DFT results

La3Mg2TaO9 (P21/c), temperature: 600 by r2SCAN => four-phonon (4ph) share of scattering among the phonons responsible for heat transport at 600 K from the Peierls–Boltzmann equation in r2SCAN 8.1 %, κ-weighted median phonon MFP (r2SCAN, BTE, 600 K) 16.5 nm
Cr2SiO5 (I41/amd), temperature: 600 by r2SCAN => four-phonon (4ph) share of scattering among the phonons responsible for heat transport at 600 K from the Peierls–Boltzmann equation in r2SCAN 10.7 %, κ-weighted median phonon MFP (r2SCAN, BTE, 600 K) 24.9 nm